Simulation summary

1. W2RuIr4Cu (P3m1): MACE-MPA-0 (machine-learned potential) lowest optical phonon at the zone centre (negative if imaginary) 39.12 cm⁻¹
2. cesium tantalum bromide Cs₂TaBr₆ (P3̄m1): WC lowest optical phonon at the zone centre (negative if imaginary) 42.63 cm⁻¹
3. PdRb₂F₃Cl (Amm2): PET-MAD-S 1.6 (machine-learned potential) lowest optical phonon at the zone centre (negative if imaginary) 67.76 cm⁻¹
4. Sr-Ir-Rh-Ga compound SrIrRh₂Ga₄ (R3̄m): PET-MAD-S 1.6 (machine-learned potential) lowest optical phonon at the zone centre (negative if imaginary) 81.40 cm⁻¹
5. CaIrSn (P4/nmm): PBEsol lowest optical phonon at the zone centre (negative if imaginary) 84.47 cm⁻¹
6. IrBaSbO₆ (P312): PBEsol lowest optical phonon at the zone centre (negative if imaginary) 87.18 cm⁻¹
7. Rb₃O₄F (I4/mmm): PBEsol lowest optical phonon at the zone centre (negative if imaginary) 32.95 cm⁻¹
8. In4AlN5 (I-4m2): PBEsol lowest optical phonon at the zone centre (negative if imaginary) 81.89 cm⁻¹
9. Sr-Au-Cu-Ga compound SrAu₄CuGa₂ (R3̄m): PBEsol lowest optical phonon at the zone centre (negative if imaginary) 42.23 cm⁻¹
10. Ni-Cu-Al compound NiCuAl₃ (R3m): SevenNet-0 (machine-learned potential) lowest optical phonon at the zone centre (negative if imaginary) 73.35 cm⁻¹
11. VPd7 (I4/mmm): PBEsol lowest optical phonon at the zone centre (negative if imaginary) 110.1 cm⁻¹
12. Sc3PdGa2 (P4/mmm): PBEsol lowest optical phonon at the zone centre (negative if imaginary) 90.10 cm⁻¹
13. Ti2Co3Al (Cmmm): PET-OMat-S (machine-learned potential) lowest optical phonon at the zone centre (negative if imaginary) 145.9 cm⁻¹
14. Pt-Pd-Cu compound PtPd₄Cu₄ (I4/mmm): PET-OMat-S (machine-learned potential) lowest optical phonon at the zone centre (negative if imaginary) 87.54 cm⁻¹
15. yttrium rhodium silicide Y₂Rh₃Si (P6₃/mmc): PBEsol lowest optical phonon at the zone centre (negative if imaginary) 72.20 cm⁻¹
16. Cs₂GeSeTe (P2₁/m): SevenNet-0 (machine-learned potential) lowest optical phonon at the zone centre (negative if imaginary) 19.52 cm⁻¹